Computed values

* AlB2-type TiB2 (P6/mmm), at 12 GPa: CHGNet 0.3.0 (machine-learned potential) lowest optical phonon at the zone centre (negative if imaginary) 190.1 cm⁻¹
* Cd2MnO4 (Fmmm): PBEsol largest spin moment on one atom 2.506 μB
* Rb3Co2Ta3O12 (P-62m): PBE+U lattice constant a 9.596 Å, lattice constant c 3.948 Å
* HfSSe (P3m1): GW (G0W0 from PBE) computed smallest direct gap 2.388 eV
* Ni2Cu2N (P4/mmm), under uniaxial strain of +1.6% in the [110] direction: HSE06 largest spin moment on one atom 0.942 μB
* Ba3ZnP2Te (P4/mmm): PBE density 4.315 g/cm³, mean distance to the nearest neighbour 2.882 Å, lattice constant a 4.786 Å, lattice constant c 11.20 Å, mean distance from the Te site to its 6 nearest neighbours 3.380 Å
* NbMnGe (P-62m): PBEsol energy of formation -0.39 eV/atom
* Y2TaAsO8 (Cm): MACE-MPA-0 (machine-learned potential) (remark: without LO-TO splitting) top optical phonon 796 cm-1